HSE06 hybrid DFT predicts that Y2FeRu3As2P2 (C2) has a volume of 15.8 Å³/atom.
DFT (PBEsol) gives Hf6In2N (#164) a volume of 19.0 Å³/atom.